Simulation summary

compound & space group & system & method & Hf-site substitutional solution enthalpy of Mo [eV] & solution energy of Mo on the Hf site at saturation [eV] & ΔV per Mo-for-Hf substitution [Å^3] & Mo–vacancy binding energy for Mo on the Hf site [eV] \\
\hline
Hf$_3$Ge$_2$ & P4/mbm, No. 127 & dilute Mo solute & r2SCAN meta-GGA & -0.09 & 0.15 & -7.8 & 0.13 \\